Computed values

tetragonal TiMnFe2Ir2Al2 (space group P-4m2) (P-4m2 order with 67% unlike pairs) was studied in PBEsol, where its magnetization M equals 0.39 μ_B/atom.
Within PBEsol, hexagonal UCuGa (space group P-62m) is found to have a magnetization M of 0.82 μ_B/atom.
Within r2SCAN, tetragonal ErIrSi3 (space group I4mm) is found to have a magnetization M of 0.52 μ_B/atom.
Within HSE06, Mn2Ga2AlIn (space group Cm) is found to have a magnetization M of 0.98 μ_B/atom.